Compound; Space group; System; Functional; Energy relative to the unstrained cell [meV/atom]; Mean in-plane stress, positive in tension [GPa]
Sn3Pb3S2Se4; C2; +1% biaxial strain in the (010) plane, other dimensions held; r2SCAN meta-GGA; 1.936; 1.087